DFT results

C₂GeZr₃ (P6₃/mmc) was studied in DFT-r2SCAN, where its average Bader volume of Zr equals 12.8 Å^3, its average Bader volume of Ge equals 24.7 Å^3 and its average Bader volume of C equals 14.8 Å^3.

Within DFT-r2SCAN, Ba₃In₂O₆ (I4/mmm) is found to have an average Bader volume of Ba of 24.0 Å^3, an average Bader volume of In of 13.4 Å^3 and an average Bader volume of O of 15.4 Å^3.

Al₄BaTe₇ (Pc) was studied in r2SCAN+rVV10, where its average Bader volume of Ba equals 33.0 Å^3, its average Bader volume of Al equals 8.4 Å^3 and its average Bader volume of Te equals 48.1 Å^3.

AlGaSr (P4/nmm) was studied in DFT-r2SCAN, where its average Bader volume of Sr equals 22.0 Å^3, its average Bader volume of Ga equals 35.7 Å^3 and its average Bader volume of Al equals 16.8 Å^3.

Within DFT-r2SCAN, Ge₂Ni₄Sc₃Si₂ (Immm) is found to have an average Bader volume of Sc of 10.5 Å^3, an average Bader volume of Ni of 13.8 Å^3, an average Bader volume of Ge of 21.4 Å^3 and an average Bader volume of Si of 14.7 Å^3.

N₆NbTi₅ (C2/m) was studied in DFT-r2SCAN, where its average Bader volume of Ti equals 7.7 Å^3, its average Bader volume of Nb equals 10.8 Å^3 and its average Bader volume of N equals 11.2 Å^3.

Within DFT-r2SCAN, Ga₃GeLa₂Pt₄ (P4̄m2) is found to have an average Bader volume of La of 21.1 Å^3, an average Bader volume of Pt of 23.9 Å^3, an average Bader volume of Ga of 13.8 Å^3 and an average Bader volume of Ge of 15.9 Å^3.

Within DFT-r2SCAN, AgAuSn (R3̄m) is found to have an average Bader volume of Ag of 19.7 Å^3, an average Bader volume of Au of 21.3 Å^3 and an average Bader volume of Sn of 24.3 Å^3.